Computed values

1. C8H2F4Se4 (C2/m), at 4.5 GPa: r2SCAN+D4 volume per atom 14.4 Å³ per atom
2. trigonal intermetallic Ir2Rh3Ag (P3m1): OFR2 volume per atom 14.3 Å³ per atom
3. tetragonal intermetallic YbCo2Ga2 (I4/mmm), -3% isotropic strain within the (001) plane: MACE-MPA-0 (machine-learned potential) volume per atom 16.0 Å³ per atom
4. trigonal niobium molybdenum rhenium telluride Nb2MoReTe8 (P3m1): r2SCAN+rVV10 volume per atom 26.7 Å³ per atom